DFT results

BEEF-vdW predicts that monoclinic Co3Ag2Cu (C2/m, No. 12) has an electronic density of states near the Fermi level (within about 0.2 eV) of 0.861 states/eV per atom, a spin polarization near E_F of -65.82 % and a maximum atom-resolved spin moment of 1.769 μ_B.
r²SCAN+rVV10 gives monoclinic HgCN2 (mercuric cyanamide) (P21/c, No. 14) a computed energy band gap of 2.20 eV.
GGA-PBEsol gives W3Ga (Pm-3n) an enthalpy of formation of 0.03 eV/atom.
r²SCAN predicts that orthorhombic In4GaAsSb4 (Imm2, No. 44) (at 6 GPa) has a longest In bond length in the first coordination shell of 2.730 Å and a dilatation ΔV/V of -9.531 %.
GGA-PBEsol gives β-TaNO (P21/c) (-2% biaxial strain in the (001) plane) a strain energy per atom of 15.31 meV atom⁻¹ and an average in-plane stress (σ_xx + σ_yy)/2 (tensile > 0) of -11.87 GPa.
HISS gives tetragonal BaPt2As (I-42d, No. 122) (at 1.5 GPa) a volume per atom of 27.0 Å³ per atom.
r²SCAN predicts that monoclinic Zr4V3CrGe4 (C2/m, No. 12) has an enthalpy of formation of -0.68 eV/atom.
PET-MAD-S 1.6 (machine-learned potential) predicts that cubic MoZn6 (Fm-3m, No. 225) has an enthalpy of formation of -0.04 eV/atom.
GGA-PBEsol gives monoclinic NaLiZrSe3 (C2/m, No. 12) (biaxially strained by -0.8% in the (001) plane) a strain energy per atom of 0.800 meV atom⁻¹ and an average in-plane stress (σ_xx + σ_yy)/2 (tensile > 0) of -0.745 GPa.
mTASK gives orthorhombic Ba2SrCdS4 (Cmmm, No. 65) (remark: doubtful) a hole effective mass (harmonic mean over directions) of 0.669 m_e.
LDA gives rhombohedral Sc3In3GaN7 (R3m, No. 160) (biaxially strained by -0.5% in the (0001) plane) a computed energy band gap of 0.44 eV.
GGA-PBEsol gives cubic Rh6Al2B (Fm-3m, No. 225) a volume per atom of 13.1 Å³ per atom.
r²SCAN gives rhombohedral SnGe3S2Se2 (R3m, No. 160) (biaxially strained by -1.5% in the (0001) plane) (remark: doubtful: it relaxed to a cell whose proportions differ from the given one's by over 8%; without LO-TO splitting) an ω_max(Γ) of 287 cm^-1.
MS-B86bl predicts that WMoRu (P4/nmm) (remark: doubtful: it includes the strain energy of another functional's geometry) has an enthalpy of formation of 0.12 eV/atom.
PET-OMat-S (machine-learned potential) gives cubic BaSr3Pd (Pm-3m, No. 221) an enthalpy of formation of -0.28 eV/atom.
LAK gives cubic TiFeNiAl (F-43m, No. 216) (biaxially strained by +1.5% in the (001) plane) an electronic density of states near the Fermi level (within about 0.2 eV) of 0.339 states/eV per atom, an average electron speed at the Fermi level of 3.754 10⁵ m/s, a spin polarization near E_F of 91.78 % and a maximum atom-resolved spin moment of 1.329 μ_B.